Relaxed structures from a DFT study of NiCl2 adsorbed on Si-terminated NiSi2(111) precovered with 15.6 Ni per nm²

They can include metastable forms and reference structures, such as a clean host or a free molecule. Learned potentials proposed many of the starting structures, and made any amorphous part.

A slab (Cl2Ni55Si72), relaxed in rev-vdW-DF2 with the first 54 atoms held:
129
Lattice="11.5344 0 0 -5.7672 9.9891 0 0 0 27.5" pbc="T T F"
Si 0 2.22 6
Si 3.845 2.22 6
Si 7.69 2.22 6
Si -1.922 5.55 6
Si 1.922 5.55 6
Si 5.767 5.55 6
Si -3.845 8.879 6
Si 0 8.879 6
Si 3.845 8.879 6
Ni 1.922 1.11 6.785
Ni 5.767 1.11 6.785
Ni 9.612 1.11 6.785
Ni 0 4.44 6.785
Ni 3.845 4.44 6.785
Ni 7.69 4.44 6.785
Ni -1.922 7.769 6.785
Ni 1.922 7.769 6.785
Ni 5.767 7.769 6.785
Si 0 0 7.57
Si 3.845 0 7.57
Si 7.69 0 7.57
Si -1.922 3.33 7.57
Si 1.922 3.33 7.57
Si 5.767 3.33 7.57
Si -3.845 6.659 7.57
Si 0 6.659 7.57
Si 3.845 6.659 7.57
Si 1.922 1.11 9.139
Si 5.767 1.11 9.139
Si 9.612 1.11 9.139
Si 0 4.44 9.139
Si 3.845 4.44 9.139
Si 7.69 4.44 9.139
Si -1.922 7.769 9.139
Si 1.922 7.769 9.139
Si 5.767 7.769 9.139
Ni 0 0 9.924
Ni 3.845 0 9.924
Ni 7.69 0 9.924
Ni -1.922 3.33 9.924
Ni 1.922 3.33 9.924
Ni 5.767 3.33 9.924
Ni -3.845 6.659 9.924
Ni 0 6.659 9.924
Ni 3.845 6.659 9.924
Si 0 2.22 10.709
Si 3.845 2.22 10.709
Si 7.69 2.22 10.709
Si -1.922 5.55 10.709
Si 1.922 5.55 10.709
Si 5.767 5.55 10.709
Si -3.845 8.879 10.709
Si 0 8.879 10.709
Si 3.845 8.879 10.709
Si -1.91 3.322 12.281
Si 1.934 3.325 12.286
Si 5.78 3.327 12.287
Si -3.836 6.65 12.287
Si 0.017 6.65 12.292
Si 3.858 6.652 12.277
Si -5.757 9.982 12.286
Si -1.912 9.983 12.284
Si 1.939 9.979 12.292
Ni 0.004 2.218 13.035
Ni 3.857 2.213 13.039
Ni 7.71 2.218 13.04
Ni -1.91 5.533 13.04
Ni 1.948 5.543 13.047
Ni 5.769 5.548 13.048
Ni -3.833 8.871 13.039
Ni 0.006 8.876 13.039
Ni 3.863 8.86 13.047
Si 1.921 1.11 13.91
Si 5.79 1.111 13.921
Si 9.625 1.086 13.924
Si 0.027 4.44 13.924
Si 7.688 4.44 13.933
Si -1.912 7.749 13.921
Si 1.929 7.765 13.928
Si 3.858 4.424 13.967
Si 5.787 7.766 13.967
Si -0.021 2.232 15.382
Si 3.856 2.173 15.374
Si 7.74 2.224 15.388
Si -1.901 5.504 15.388
Si 1.971 5.561 15.403
Si 5.745 5.562 15.389
Si 3.859 8.831 15.403
Si -3.799 8.893 15.374
Si -0.018 8.889 15.389
Ni 1.891 1.128 16.15
Ni 5.821 1.122 16.163
Ni 9.639 1.052 16.164
Ni 0.063 4.446 16.164
Ni 3.866 4.371 16.24
Ni 7.665 4.454 16.178
Ni -1.906 7.717 16.163
Ni 1.898 7.783 16.171
Ni 5.837 7.786 16.24
Ni -0.029 2.236 17.603
Ni 3.843 2.156 17.582
Ni 7.754 2.23 17.607
Ni -1.899 5.489 17.606
Ni 2 5.565 17.626
Ni 5.732 5.57 17.599
Ni 3.87 8.804 17.626
Ni -3.79 8.912 17.582
Ni -0.011 8.886 17.609
Si 5.784 3.304 17.942
Si -3.814 6.658 17.943
Si 1.931 3.324 18.045
Si -5.758 9.984 18.044
Si 0.024 6.644 18.099
Si 1.947 9.976 18.099
Si -1.92 3.328 18.371
Si -1.905 9.979 18.35
Si 3.873 6.643 18.456
Ni 1.908 1.118 18.715
Ni 5.805 1.122 18.709
Ni 9.63 1.072 18.728
Ni 0.042 4.444 18.728
Ni 7.635 4.471 18.735
Ni -1.913 7.73 18.709
Ni 1.919 7.771 18.74
Ni 3.877 4.318 18.851
Ni 5.889 7.802 18.851
Ni 5.287 5.827 20.123
Cl 4.363 4.079 21.013
Cl 6.338 7.501 21.013

A slab (Cl2Ni55Si72), relaxed in rev-vdW-DF2 with the first 54 atoms held:
129
Lattice="11.5344 0 0 -5.7672 9.9891 0 0 0 27.5" pbc="T T F"
Si 0 2.22 6
Si 3.845 2.22 6
Si 7.69 2.22 6
Si -1.922 5.55 6
Si 1.922 5.55 6
Si 5.767 5.55 6
Si -3.845 8.879 6
Si 0 8.879 6
Si 3.845 8.879 6
Ni 1.922 1.11 6.785
Ni 5.767 1.11 6.785
Ni 9.612 1.11 6.785
Ni 0 4.44 6.785
Ni 3.845 4.44 6.785
Ni 7.69 4.44 6.785
Ni -1.922 7.769 6.785
Ni 1.922 7.769 6.785
Ni 5.767 7.769 6.785
Si 0 0 7.57
Si 3.845 0 7.57
Si 7.69 0 7.57
Si -1.922 3.33 7.57
Si 1.922 3.33 7.57
Si 5.767 3.33 7.57
Si -3.845 6.659 7.57
Si 0 6.659 7.57
Si 3.845 6.659 7.57
Si 1.922 1.11 9.139
Si 5.767 1.11 9.139
Si 9.612 1.11 9.139
Si 0 4.44 9.139
Si 3.845 4.44 9.139
Si 7.69 4.44 9.139
Si -1.922 7.769 9.139
Si 1.922 7.769 9.139
Si 5.767 7.769 9.139
Ni 0 0 9.924
Ni 3.845 0 9.924
Ni 7.69 0 9.924
Ni -1.922 3.33 9.924
Ni 1.922 3.33 9.924
Ni 5.767 3.33 9.924
Ni -3.845 6.659 9.924
Ni 0 6.659 9.924
Ni 3.845 6.659 9.924
Si 0 2.22 10.709
Si 3.845 2.22 10.709
Si 7.69 2.22 10.709
Si -1.922 5.55 10.709
Si 1.922 5.55 10.709
Si 5.767 5.55 10.709
Si -3.845 8.879 10.709
Si 0 8.879 10.709
Si 3.845 8.879 10.709
Si -1.909 3.321 12.28
Si 1.935 3.327 12.292
Si 5.78 3.328 12.293
Si -3.834 6.65 12.286
Si 0.014 6.649 12.285
Si 3.856 6.655 12.277
Si -5.76 9.981 12.287
Si -1.91 9.98 12.284
Si 1.938 9.981 12.287
Ni 0.005 2.217 13.042
Ni 3.857 2.205 13.04
Ni 7.71 2.218 13.041
Ni -1.91 5.531 13.035
Ni 1.943 5.554 13.048
Ni 5.77 5.556 13.047
Ni -3.834 8.871 13.039
Ni 0.011 8.871 13.039
Ni 3.855 8.861 13.048
Si 1.922 1.108 13.92
Si 5.792 1.108 13.918
Si 9.624 1.089 13.933
Si 0.026 4.443 13.926
Si 3.857 4.426 13.931
Si 7.685 4.444 13.924
Si -1.912 7.746 13.91
Si 1.927 7.767 13.968
Si 5.785 7.769 13.969
Si -0.016 2.243 15.389
Si 3.859 2.174 15.391
Si 7.735 2.242 15.387
Si -1.91 5.5 15.382
Si 1.974 5.563 15.404
Si 5.742 5.566 15.405
Si 3.858 8.831 15.389
Si -3.797 8.887 15.374
Si -0.024 8.888 15.373
Ni -1.905 7.703 16.15
Ni 1.899 1.12 16.162
Ni 5.828 1.119 16.16
Ni 9.63 1.053 16.177
Ni 3.863 4.38 16.174
Ni 0.056 4.466 16.167
Ni 7.665 4.466 16.165
Ni 1.889 7.793 16.241
Ni 5.832 7.794 16.242
Ni 3.855 2.183 17.612
Ni -0.029 2.25 17.609
Ni 7.743 2.252 17.607
Ni -1.913 5.489 17.604
Ni 1.99 5.589 17.629
Ni 5.725 5.589 17.63
Ni 3.857 8.814 17.601
Ni -3.779 8.89 17.583
Ni -0.043 8.888 17.581
Si 0.025 0.006 17.939
Si 7.687 0.005 17.932
Si -3.833 6.648 18.048
Si 0.012 6.648 18.042
Si 1.934 3.337 18.108
Si 5.779 3.337 18.102
Si -1.91 9.983 18.349
Si -1.91 3.31 18.384
Si 3.857 6.668 18.468
Ni 9.621 1.027 18.732
Ni 1.904 1.116 18.711
Ni 5.809 1.117 18.707
Ni 3.857 4.413 18.743
Ni 0.036 4.454 18.73
Ni 7.675 4.452 18.734
Ni -1.911 7.728 18.709
Ni 1.846 7.838 18.852
Ni 5.866 7.838 18.853
Ni 3.857 8.3 20.129
Cl 1.88 8.388 21.012
Cl 5.835 8.376 21.016

A slab (Cl2Ni55Si72), relaxed in rev-vdW-DF2 with the first 54 atoms held:
129
Lattice="11.5344 0 0 -5.7672 9.9891 0 0 0 27.5" pbc="T T F"
Si 0 2.22 6
Si 3.845 2.22 6
Si 7.69 2.22 6
Si -1.922 5.55 6
Si 1.922 5.55 6
Si 5.767 5.55 6
Si -3.845 8.879 6
Si 0 8.879 6
Si 3.845 8.879 6
Ni 1.922 1.11 6.785
Ni 5.767 1.11 6.785
Ni 9.612 1.11 6.785
Ni 0 4.44 6.785
Ni 3.845 4.44 6.785
Ni 7.69 4.44 6.785
Ni -1.922 7.769 6.785
Ni 1.922 7.769 6.785
Ni 5.767 7.769 6.785
Si 0 0 7.57
Si 3.845 0 7.57
Si 7.69 0 7.57
Si -1.922 3.33 7.57
Si 1.922 3.33 7.57
Si 5.767 3.33 7.57
Si -3.845 6.659 7.57
Si 0 6.659 7.57
Si 3.845 6.659 7.57
Si 1.922 1.11 9.139
Si 5.767 1.11 9.139
Si 9.612 1.11 9.139
Si 0 4.44 9.139
Si 3.845 4.44 9.139
Si 7.69 4.44 9.139
Si -1.922 7.769 9.139
Si 1.922 7.769 9.139
Si 5.767 7.769 9.139
Ni 0 0 9.924
Ni 3.845 0 9.924
Ni 7.69 0 9.924
Ni -1.922 3.33 9.924
Ni 1.922 3.33 9.924
Ni 5.767 3.33 9.924
Ni -3.845 6.659 9.924
Ni 0 6.659 9.924
Ni 3.845 6.659 9.924
Si 0 2.22 10.709
Si 3.845 2.22 10.709
Si 7.69 2.22 10.709
Si -1.922 5.55 10.709
Si 1.922 5.55 10.709
Si 5.767 5.55 10.709
Si -3.845 8.879 10.709
Si 0 8.879 10.709
Si 3.845 8.879 10.709
Si -1.913 3.324 12.286
Si 1.938 3.324 12.28
Si 5.778 3.327 12.287
Si -3.837 6.651 12.287
Si 0.013 6.653 12.286
Si 3.86 6.65 12.281
Si -5.755 9.979 12.28
Si -1.912 9.983 12.297
Si 1.934 9.981 12.286
Ni 0.016 2.211 13.03
Ni 3.857 2.226 13.048
Ni 7.697 2.211 13.041
Ni -1.912 5.548 13.041
Ni 1.939 5.539 13.036
Ni -3.844 8.865 13.048
Ni 0.017 8.87 13.044
Ni 3.862 8.87 13.036
Ni 5.776 5.544 13.052
Si 1.941 1.099 13.918
Si 5.772 1.098 13.932
Si 9.622 1.108 13.909
Si 0.007 4.432 13.909
Si 7.702 4.432 13.928
Si -1.91 7.771 13.932
Si 1.939 7.76 13.93
Si 3.86 4.443 13.976
Si 5.772 7.754 13.976
Si 0.028 2.204 15.362
Si 3.864 2.226 15.394
Si 7.679 2.199 15.395
Si 1.905 5.535 15.365
Si 5.804 5.528 15.403
Si -1.91 5.569 15.395
Si -3.84 8.859 15.394
Si 0.03 8.862 15.411
Si 3.848 8.902 15.365
Ni 9.631 1.137 16.146
Ni -0.014 4.41 16.146
Ni 1.948 1.095 16.159
Ni 5.767 1.085 16.178
Ni 7.737 4.412 16.169
Ni 1.963 7.746 16.179
Ni -1.901 7.781 16.178
Ni 3.854 4.462 16.252
Ni 5.753 7.75 16.252
Ni 0.008 2.215 17.574
Ni 3.863 2.232 17.608
Ni 7.687 2.195 17.617
Ni 1.889 5.54 17.565
Ni 5.802 5.529 17.621
Ni -1.902 5.565 17.617
Ni 0.052 8.849 17.645
Ni -3.846 8.857 17.608
Ni 3.836 8.912 17.565
Si 3.86 6.65 17.843
Si 0.015 -0.001 18.076
Si -1.916 3.326 18.109
Si 1.931 3.317 18.076
Si -1.907 9.98 18.132
Si 5.769 3.322 18.207
Si -3.838 6.662 18.207
Si 0.024 6.658 18.276
Si 1.935 9.969 18.276
Ni 1.93 1.106 18.704
Ni 5.767 1.098 18.738
Ni 9.637 1.109 18.711
Ni 0.013 4.419 18.711
Ni 7.706 4.43 18.723
Ni -1.912 7.776 18.738
Ni 3.814 4.443 18.846
Ni 2.021 7.712 18.787
Ni 5.749 7.795 18.846
Ni 4.046 6.543 20.095
Cl 3.321 4.709 20.999
Cl 5.271 8.089 20.998

A slab (Cl2Ni55Si72), relaxed in rev-vdW-DF2 with the first 54 atoms held:
129
Lattice="11.5344 0 0 -5.7672 9.9891 0 0 0 27.5" pbc="T T F"
Si 0 2.22 6
Si 3.845 2.22 6
Si 7.69 2.22 6
Si -1.922 5.55 6
Si 1.922 5.55 6
Si 5.767 5.55 6
Si -3.845 8.879 6
Si 0 8.879 6
Si 3.845 8.879 6
Ni 1.922 1.11 6.785
Ni 5.767 1.11 6.785
Ni 9.612 1.11 6.785
Ni 0 4.44 6.785
Ni 3.845 4.44 6.785
Ni 7.69 4.44 6.785
Ni -1.922 7.769 6.785
Ni 1.922 7.769 6.785
Ni 5.767 7.769 6.785
Si 0 0 7.57
Si 3.845 0 7.57
Si 7.69 0 7.57
Si -1.922 3.33 7.57
Si 1.922 3.33 7.57
Si 5.767 3.33 7.57
Si -3.845 6.659 7.57
Si 0 6.659 7.57
Si 3.845 6.659 7.57
Si 1.922 1.11 9.139
Si 5.767 1.11 9.139
Si 9.612 1.11 9.139
Si 0 4.44 9.139
Si 3.845 4.44 9.139
Si 7.69 4.44 9.139
Si -1.922 7.769 9.139
Si 1.922 7.769 9.139
Si 5.767 7.769 9.139
Ni 0 0 9.924
Ni 3.845 0 9.924
Ni 7.69 0 9.924
Ni -1.922 3.33 9.924
Ni 1.922 3.33 9.924
Ni 5.767 3.33 9.924
Ni -3.845 6.659 9.924
Ni 0 6.659 9.924
Ni 3.845 6.659 9.924
Si 0 2.22 10.709
Si 3.845 2.22 10.709
Si 7.69 2.22 10.709
Si -1.922 5.55 10.709
Si 1.922 5.55 10.709
Si 5.767 5.55 10.709
Si -3.845 8.879 10.709
Si 0 8.879 10.709
Si 3.845 8.879 10.709
Si -1.908 3.324 12.28
Si 1.933 3.327 12.287
Si 5.776 3.325 12.287
Si -3.832 6.653 12.286
Si 0.015 6.651 12.281
Si 3.852 6.651 12.287
Si -5.757 9.983 12.297
Si -1.911 9.981 12.286
Si 1.934 9.979 12.28
Ni 0.012 2.227 13.049
Ni 3.851 2.211 13.041
Ni 7.705 2.211 13.03
Ni -1.906 5.539 13.036
Ni 5.778 5.548 13.041
Ni -3.829 8.87 13.044
Ni 0.017 8.871 13.036
Ni 3.845 8.866 13.049
Ni 1.931 5.544 13.052
Si 1.927 1.098 13.932
Si 5.777 1.108 13.908
Si 9.63 1.1 13.919
Si 3.857 4.433 13.928
Si 7.696 4.432 13.908
Si -1.906 7.76 13.929
Si 5.779 7.771 13.932
Si 0.015 4.444 13.976
Si 1.927 7.754 13.976
Si 0.02 2.226 15.395
Si 3.833 2.2 15.394
Si 7.717 2.204 15.362
Si -1.941 5.536 15.365
Si 1.959 5.528 15.402
Si 5.779 5.57 15.394
Si -3.816 8.862 15.411
Si 0.004 8.902 15.365
Si 3.849 8.86 15.395
Ni 5.785 1.137 16.146
Ni 7.675 4.41 16.146
Ni 1.923 1.085 16.178
Ni 9.637 1.096 16.16
Ni 3.893 4.413 16.169
Ni -1.883 7.747 16.178
Ni 5.787 7.781 16.178
Ni 0.008 4.462 16.252
Ni 1.908 7.751 16.252
Ni 0.019 2.232 17.608
Ni 3.841 2.196 17.617
Ni 7.697 2.215 17.574
Ni -1.956 5.541 17.565
Ni 1.957 5.529 17.621
Ni 5.787 5.565 17.617
Ni -3.794 8.849 17.644
Ni -0.009 8.912 17.565
Ni 3.843 8.858 17.608
Si 0.016 6.65 17.84
Si 7.705 0 18.077
Si -1.914 3.317 18.074
Si 5.774 3.326 18.109
Si -5.753 9.981 18.133
Si 1.924 3.323 18.21
Si 3.852 6.662 18.206
Si -3.821 6.659 18.277
Si -1.91 9.969 18.272
Ni 1.922 1.098 18.738
Ni 5.791 1.109 18.71
Ni 9.618 1.107 18.704
Ni 3.861 4.431 18.723
Ni 7.703 4.419 18.711
Ni 5.777 7.776 18.738
Ni -0.032 4.444 18.846
Ni -1.823 7.712 18.787
Ni 1.903 7.794 18.846
Ni 0.194 6.547 20.095
Cl -0.53 4.712 20.998
Cl 1.426 8.088 21
